formula  case  theory  remark  initial-state O 1s binding energy relative to the average for oxygen in the defect-free film [eV]  change in the atom's initial-state O 1s binding energy on introducing the defect [eV]
InGaZnO4 with an amorphous structure  O atom (bonded to 1 In, 1 Ga and 2 Zn; 3.34 Å from the defect) at an O vacancy (charge +2; the missing O was bonded to 2 In and 1 Ga; nearest metals Ga at 2.4 Å, In at 2.5 Å, In at 2.5 Å, Ga at 3.0 Å and Zn at 3.1 Å)  r2SCAN meta-GGA  not checked against measurements; a learned potential made the glass; without the cell's charged background, about 0.2 eV higher per unit of positive charge; with the core hole its sign may differ  0.13  0.11